Computed values

clean (100) surface of TiN, one impact of a neutral 25 eV H atom, incident along the normal, aimed at a point 0.1 Å from the highest Ti atom, on a line that passes 0.10 Å from Ti 0.2 Å below the top and 0.10 Å from N 2.2 Å below the top, slab at 0 K, depths below the host's highest atom, negative above it
functional: r²SCAN molecular dynamics
remark: the pseudopotentials make the closest collision's repulsion too high; one trajectory, not a mean; leaves out the loss to the electrons, which may be larger
kinetic energy carried by the projectile 0.1 fs into the trajectory: 25.67 eV
kinetic energy carried by the projectile 1 fs into the trajectory: 26.40 eV
kinetic energy carried by the projectile 1.9 fs into the trajectory: 26.46 eV
kinetic energy carried by the projectile 2.8 fs into the trajectory: 17.33 eV
kinetic energy carried by the projectile 3.5 fs into the trajectory: 0.50 eV
kinetic energy carried by the projectile 4.5 fs into the trajectory: 21.37 eV

Si(100)-(2×1), with one F on each dimer atom, one impact of a neutral 25 eV Ne atom, incident along the normal, on a line that passes 1.31 Å from Si 2.5 Å below the top and 0.63 Å from Si 3.9 Å below the top, slab at 0 K, depths below the host's highest atom, negative above it
functional: r²SCAN molecular dynamics
remark: one trajectory, not a mean
kinetic energy carried by the projectile 532.7 fs into the trajectory: 0.14 eV

bare a-Al2O3 surface, one impact of a neutral 25 eV Ar atom, incident along the normal, on a line that passes 0.79 Å from O 0.6 Å below the top and 0.88 Å from Al 1.2 Å below the top, slab at 0 K, depths below the host's highest atom, negative above it
functional: r²SCAN molecular dynamics
remark: one trajectory, not a mean; a learned potential made the glass
kinetic energy carried by the projectile 1.2 fs into the trajectory: 25.02 eV
kinetic energy carried by the projectile 7.1 fs into the trajectory: 24.86 eV
kinetic energy carried by the projectile 13.1 fs into the trajectory: 23.38 eV
kinetic energy carried by the projectile 19.5 fs into the trajectory: 16.38 eV
kinetic energy carried by the projectile 27.5 fs into the trajectory: 4.54 eV
kinetic energy carried by the projectile 31 fs into the trajectory: 1.76 eV

chlorinated monoclinic HfO2(-111) (2.3 terminal Cl nm⁻², 6.9 bridging Cl nm⁻²), one impact of a neutral 25 eV Ar atom, incident along the normal, aimed at a point 0.1 Å from the middle of the widest gap between the top atoms, on a line that passes 0.14 Å from O 0.6 Å below the top and 1.89 Å from Hf 0.1 Å below the top, slab at 0 K, at the moment of the greatest force on the projectile
functional: r²SCAN molecular dynamics
remark: the total energy wasn't well conserved; one trajectory, not a mean
E_kin of the projectile: 7.17 eV

rearranged form of amorphous Si3N4 with F and NH, one impact of a neutral 15 eV Ar atom, incident along the normal, aimed at a point 0.1 Å from the middle of the widest gap between the top atoms, on a line that passes 0.24 Å from H 1.7 Å below the top and 0.37 Å from N 2.5 Å below the top, slab at 0 K, depths below the host's highest atom, negative above it
functional: r²SCAN molecular dynamics
remark: the total energy wasn't well conserved; one trajectory, not a mean; a learned potential made the glass
kinetic energy carried by the projectile 57.1 fs into the trajectory: 1.43 eV
kinetic energy carried by the projectile 79.5 fs into the trajectory: 2.18 eV
kinetic energy carried by the projectile 117.5 fs into the trajectory: 1.24 eV
kinetic energy carried by the projectile 172.4 fs into the trajectory: 1.36 eV
kinetic energy carried by the projectile 195 fs into the trajectory: 1.59 eV
kinetic energy carried by the projectile 237.7 fs into the trajectory: 1.69 eV

bare (100) face of Si0.5Ge0.5 reconstructed into a p(2×2) pattern of tilted dimers, one impact of a neutral 35 eV Ar atom, incident along the normal, on a line that passes 0.80 Å from Ge at the top and 1.81 Å from Ge 1.5 Å below the top, slab at 0 K, depths below the host's highest atom, negative above it
functional: r²SCAN molecular dynamics
remark: one trajectory, not a mean
kinetic energy carried by the projectile 29.5 fs into the trajectory: 13.00 eV
kinetic energy carried by the projectile 37.5 fs into the trajectory: 14.77 eV
kinetic energy carried by the projectile 60.6 fs into the trajectory: 12.57 eV
kinetic energy carried by the projectile 102.7 fs into the trajectory: 3.35 eV
kinetic energy carried by the projectile 135.7 fs into the trajectory: 3.49 eV
kinetic energy carried by the projectile 182.9 fs into the trajectory: 3.65 eV

reconstructed amorphous SiO2 with F, one impact of a neutral 5 eV O atom, incident along the normal, on a line that passes 0.56 Å from F 1.4 Å below the top and 0.92 Å from Si 2.3 Å below the top, slab at 0 K, at the moment of the greatest force on the projectile
functional: r²SCAN molecular dynamics
remark: the total energy wasn't well conserved; one trajectory, not a mean; a learned potential made the glass
E_kin of the projectile: 0.21 eV

GaN(0001) with 75% of a monolayer of Cl, counted per top Ga atom, one impact of a neutral 25 eV Ar atom, incident along the normal, on a line that passes 1.42 Å from Cl 1.8 Å above the top and 0.16 Å from Ga 0.1 Å below the top, slab at 0 K, depths below the host's highest atom, negative above it
functional: r²SCAN molecular dynamics
remark: one trajectory, not a mean
kinetic energy carried by the projectile 42.8 fs into the trajectory: 8.81 eV
kinetic energy carried by the projectile 49.3 fs into the trajectory: 4.78 eV
kinetic energy carried by the projectile 81.9 fs into the trajectory: 1.90 eV
kinetic energy carried by the projectile 118.4 fs into the trajectory: 3.12 eV
kinetic energy carried by the projectile 152.1 fs into the trajectory: 3.40 eV
kinetic energy carried by the projectile 185.8 fs into the trajectory: 3.53 eV

Cl-terminated Ge(100)-(2×1) (one Cl per dimer atom), one impact of a neutral 50 eV Ar atom, incident along the normal, aimed at a point 0.1 Å from the middle of the widest gap between the top atoms, on a line that passes 0.09 Å from Ge 2.6 Å below the top and 1.91 Å from Ge 4.0 Å below the top, slab at 0 K, depths below the host's highest atom, negative above it
functional: r²SCAN molecular dynamics
remark: one trajectory, not a mean
kinetic energy carried by the projectile 26.1 fs into the trajectory: 48.92 eV
kinetic energy carried by the projectile 30.3 fs into the trajectory: 46.41 eV
kinetic energy carried by the projectile 41.2 fs into the trajectory: 3.95 eV
kinetic energy carried by the projectile 88.9 fs into the trajectory: 4.39 eV
kinetic energy carried by the projectile 131 fs into the trajectory: 3.87 eV
kinetic energy carried by the projectile 174.7 fs into the trajectory: 4.15 eV

clean W(110) surface, one impact of a neutral 50 eV Ar atom, incident at 75° from the normal, on a line that passes 1.83 Å from W at the top and 1.43 Å from W at the top, slab at 0 K, depths below the host's highest atom, negative above it
functional: r²SCAN molecular dynamics
remark: one trajectory, not a mean
kinetic energy carried by the projectile 25.9 fs into the trajectory: 49.88 eV
kinetic energy carried by the projectile 30.1 fs into the trajectory: 49.79 eV
kinetic energy carried by the projectile 63.9 fs into the trajectory: 47.47 eV
kinetic energy carried by the projectile 78.6 fs into the trajectory: 45.94 eV
kinetic energy carried by the projectile 89.9 fs into the trajectory: 47.46 eV
kinetic energy carried by the projectile 119.6 fs into the trajectory: 49.18 eV